Calculated properties

compound  symmetry  theory  mean distance from the Li site to its 4 nearest neighbours [Å]
HgLi2SSe3Si  Cm, #8  HSE  2.499
CdLi2S3SiTe  Cm, #8  HSE  2.504